Simulation summary

According to HISS, interstitial O2 in a-InGaZnO4 (cooling rate 270 K/ps) (remark: a learned potential made the glass; not checked against measurements, and a related check on crystals missed) has a standard deviation over sites beside voids of the transition level (0/-2) of 0.24 eV, a standard deviation over sites beside voids of the transition level (0/-1) of 0.27 eV and a standard deviation over sites beside voids of the transition level (-1/-2) of 0.34 eV.